{"formula": "Nb2 cluster adsorbed on monolayer MoSe2", "case": "putative global minimum, unreacted with the surface", "xc": "rev-vdW-DF2", "remark": "the same calculation in r2SCAN+rVV10 missed its lab check; rests on an intact structure that is metastable against reacting with the surface", "−E_form per atom of the adsorbed cluster, relative to isolated adatoms (positive = stable) [eV]": 1.19, "E_detach (one atom to an isolated adatom) [eV]": 2.38, "ΔE per atom relative to bulk metal [eV]": 3.70}
{"formula": "h-BN (monolayer, free-standing), defect: F_N", "xc": "dielectric-dependent range-separated hybrid r2SCAN", "remark": "the conduction band edge is a weakly bound state; a charge is only barely stable; such values missed their lab check", "E_c − ε(2+/+) [eV]": 6.54, "E_c − ε(+/0) [eV]": 6.41}
{"formula": "cubic O3SrTi", "sg": "#221", "case": "Pd_i center", "xc": "HSE06", "remark": "a lower state may be missing; this method missed its lab check on levels", "emission FWHM at 300 K for hole capture in charge state +1 [eV]": 0.74}
{"formula": "the reaction SiFCH3* → SiCH3* + F* on Si-terminated C49-TiSi2(021) (axes a < c < b)", "xc": "harmonic transition-state theory on RPBE//rev-vdW-DF2", "log10 of the forward rate constant in s⁻¹ at 200 °C": 5.9, "log10 of the forward rate constant in s⁻¹ at 300 °C": 7.1, "log10 of the forward rate constant in s⁻¹ at 400 °C": 7.9, "log10(k_rev/s⁻¹) at 300 °C, per site at unit coverages": 6.1}
{"formula": "amorphous Ga-Zn-O with Ga:Zn = 2:1", "case": "O atom (bonded to 2 Ga and 1 Zn at 1.81 to 1.96 Å), no defects, quench #3", "xc": "HSE06 on r2SCAN geometries", "remark": "such values missed their lab check; a learned potential made the glass", "¹⁷O quadrupole coupling constant (C_Q) [MHz]": 5.04}
{"formula": "Al6Re", "sg": "#63", "case": "off-center Cl on the Al site, 8g Wyckoff site of Al", "xc": "PBEsol", "remark": "not checked against measurements; a lower pair with a displaced host atom isn't counted", "ΔE_f relative to the most stable Cl site (Al-rich limit set by E_f = 0 for a native defect) [eV]": 1.64, "ΔE_f relative to the most stable Cl site (Re-rich limit set by E_f = 0 for a native defect) [eV]": 0.51, "E_f − E_f,min for Cl sites at mid-range chemical potentials [eV]": 0.72}
{"formula": "bare Ru(0001) surface", "case": "band of the symmetric C-H stretch of CH3 bonded to O (one mode per cell) at the reacting site before the step OMe* → H2C=O* + H* (earlier: OMe is adsorbed alone), in-plane cell area of 1.0 nm²", "xc": "rev-vdW-DF2", "remark": "not checked against measurements", "infrared intensity per cell for polarization perpendicular to the surface [km/mol]": 20}
{"formula": "gaseous BeS", "case": "name: beryllium monosulfide", "xc": "binary-encounter-Bethe (BEB) theory on G0W0 levels//ωB97X-D3(BJ)", "remark": "not checked against measurements", "electron-impact ionisation rate coefficient for Maxwellian electrons at kT = 2 eV [m³/s]": 6.3e-16, "electron-impact ionisation rate coefficient for Maxwellian electrons at kT = 3 eV [m³/s]": 4e-15, "electron-impact ionisation rate coefficient for Maxwellian electrons at kT = 5 eV [m³/s]": 1.9e-14, "electron-impact ionisation rate coefficient for Maxwellian electrons at kT = 10 eV [m³/s]": 7.5e-14}
{"formula": "zinc-blende InP", "case": "Mg_In-Si_In pair, charge 0, Cs symmetry, local vibrational mode: the 4th highest of 12 found about its light atoms", "xc": "r²SCAN", "remark": "further local modes may be missing", "vibrational frequency in the harmonic approximation [cm^-1]": 368, "harmonic vibrational wavenumber after ²⁴Mg → ²⁶Mg substitution of the defect Mg atom [cm^-1]": 362}
{"formula": "α-Al2O3", "case": "C_Al-Vac_O pair, overall spin moment 2 μB when the defect charge is -1, 1 μB when it is -2", "xc": "DD-r2SCAN", "remark": "the same atoms are lower as another defect; it has rearranged away from the named sites; such barriers missed their lab check, and real ones can be far lower", "classical e⁻ capture barrier (CCD curve crossing, q_initial = -1) [eV]": 0.85, "E_b (Marcus), electron capture, q = -1 [eV]": 0.79, "Marcus barrier for hole capture in charge state -2 [eV]": 1.97}
{"formula": "Ge_2Si≡Ge• defect near the interface of SiO2 on unstrained Si0.25Ge0.75(001)", "case": "0.5 Å into the Si0.25Ge0.75 from interface 2, total charge 0, reaction: Ge• + H2O → Ge-OH + H", "xc": "HSE06", "remark": "one path at one site in one model; the released atom ends up bonded, not free; an end point may not be fully relaxed; more than one step, with one saddle converged; not checked against measurements", "energy of the transition state with respect to the neutral dangling bond plus free H2O [eV]": 1.82}
{"formula": "amorphous mixed oxide of indium, gallium and zinc in the atomic proportions 2:3:1", "case": "Ga atom (bonded to 4 O; 3.86 Å from the defect) at an O vacancy holding one H (charge -1; as H on metal; the missing O was bonded to 1 In and 2 Ga; nearest metals In at 1.8 Å, Ga at 1.8 Å, Ga at 2.4 Å, Zn at 2.8 Å and In at 2.9 Å)", "xc": "r²SCAN", "remark": "not checked against measurements; a learned potential made the glass; metals trap two of the electrons, and in HSE06 such forms are almost never as stable as charge +1; without the cell's charged background, about 0.2 eV higher per unit of positive charge; with the core hole its sign may differ", "initial-state ΔBE(Ga 1s) vs. the Ga mean in the defect-free film [eV]": 0.32, "change in the atom's initial-state Ga 1s binding energy on introducing the defect [eV]": 0.02}
{"formula": "otherwise H-passivated Ge(001)-(2×1) surface", "case": "band of the rock of SiH3 bonded to Ge (4 modes per cell) at the reacting site after the step Si2H6(g) → SiH3* + SiH3* (at the two atoms of one dimer (bare Ge and bare Ge)), in-plane cell area of 2.6 nm²", "xc": "r2SCAN+rVV10", "remark": "not checked against measurements; the product may have lower forms", "infrared intensity per cell for polarization perpendicular to the surface [km/mol]": 0.6}
{"formula": "Mo", "sg": "#229", "case": "randomly distributed S_Mo substitutional defects, c = 6.0/100 per lattice site, no phonons, direction-averaged", "xc": "LDA + Kubo-Greenwood on PBEsol geometries", "ρ_res [μΩ cm]": 49.1, "specific residual resistivity of the defects ρ_0/c [μΩ cm per % of sites]": 8.2}
{"formula": "Si2Cl6* dissociation into SiCl2SiCl3* and Cl* on Si-terminated NbSi2(10-12) with 5.2 preadsorbed I atoms per nm²", "case": "in-plane cell area 1.53 nm²", "xc": "optB88-vdW//rev-vdW-DF2", "remark": "the same calculation in rev-vdW-DF2 missed its lab check on clean surfaces' barriers; DFT didn't follow the whole path; it binds differently on the clean surface", "E_TS(covered) − E_TS(clean), both relative to the gas phase [eV]": 0.76}
{"formula": "gas-phase ligand exchange between IrF6 and Ga(CH3)3 to form Ir(CH3)F5 and Ga(CH3)2F", "xc": "ωB97X-D3(BJ)", "d(Ir-F) for the reacting bond of reactant 1 [Å]": 1.83, "BO_Mayer(Ir–F) of the reacting bond in reactant 1": 0.96, "Hirshfeld stockholder charge of the first reactant's iridium atom [e]": 0.87, "length of the gallium–carbon bond that reacts in the second reactant [Å]": 1.97, "Ga–C Mayer bond order in the second reactant (reacting bond)": 1.03, "q(Ga) (Hirshfeld, second reactant) [e]": 0.52}